Simulation summary

PbS(100)/As2Te3(100)
functional: r2SCAN+rVV10 with HSE06 band edges
VBO (PbS − As2Te3): 0.507 eV
CBO (PbS − As2Te3): 0.285 eV

film of Sn(100) on PrMg(100)
functional: r2SCAN+rVV10
W_sep: 2.09 J m⁻²
minimum interfacial distance: 2.86 angstrom
V_CPD: 1.54 eV

2D heterostructure CdCl2/BiClTe
functional: r2SCAN+rVV10 with HSE06 band edges
CBO (CdCl2 − BiClTe): 0.873 eV

single-layer arsenene/VN(100)
functional: r2SCAN+rVV10 with HSE06 band edges
remark: this method failed a lab check: a barrier's change between two contacts, against spectra
Schottky barrier to the conduction band: 0.376 eV
Schottky barrier to the valence band: 1.73 eV

P42/nmc ZrO2(100) on Pnnm PtO2(100), fit 2
functional: r2SCAN+rVV10
W_sep: 2.21 J m⁻²
minimum interfacial distance: 1.98 angstrom
interfacial dipole: -2.83 eV

film of Pd3S(001) on YB12(110)
functional: r2SCAN+rVV10
W_sep: 3.16 J m⁻²
minimum interfacial distance: 2.16 angstrom
V_CPD: 1.08 eV

CdP2(100) covered by IrO2(100)
functional: r2SCAN+rVV10 with HSE06 band edges
remark: this method failed a lab check: a barrier's change between two metals on one substrate
Schottky barrier to the conduction band: 1.25 eV
Schottky barrier to the valence band: 0.868 eV

Fm-3m MgSe(100) on I-42d CdGeAs2(100)
functional: r2SCAN+rVV10
W_sep: 0.347 J m⁻²
minimum interfacial distance: 2.50 angstrom
interfacial dipole: -0.150 eV

film of PrNbO4(110) on monoclinic BiVO4(11-1)
functional: r2SCAN+rVV10
W_sep: 2.10 J m⁻²
minimum interfacial distance: 2.33 angstrom
interfacial dipole: -1.61 eV

Fm-3m PbSe(100) on R-3m SrZrN2(10-14)
functional: r2SCAN+rVV10
W_sep: 0.777 J m⁻²
minimum interfacial distance: 2.38 angstrom
interfacial dipole: 1.29 eV

cubic La2O3(110)/Sb2S3(100)
functional: r2SCAN+rVV10 with HSE06 band edges
VBO (La2O3 − Sb2S3): -1.25 eV
CBO (La2O3 − Sb2S3): 1.88 eV

BAs(110)/InP(110)
functional: r2SCAN+rVV10 with HSE06 band edges
VBO (BAs − InP): 0.861 eV
CBO (BAs − InP): 1.23 eV

P-3m1 Ni2In3(01-11) on Fd-3m Ge(100)
functional: r2SCAN+rVV10 with HSE06 band edges
remark: this method failed a lab check: a barrier's change between two metals on one substrate
Schottky barrier to the conduction band: 0.716 eV
Schottky barrier to the valence band: -0.0452 eV

2D heterostructure InOBr/TiNBr
functional: r2SCAN+rVV10 with HSE06 band edges
remark: this method failed a lab check: barrier for holes
VBO (TiNBr − InOBr): 1.02 eV

Li-Ac-Pd compound Li2AcPd3 (P6/mmm)
functional: DFT-r2SCAN
shear modulus of elasticity: 29 GPa
Young modulus: 78 GPa

film of ZnO(10-10) on Ag3AsS4(110)
functional: r2SCAN+rVV10
W_sep: 0.678 J m⁻²
minimum interfacial distance: 2.23 angstrom
interfacial dipole: -0.122 eV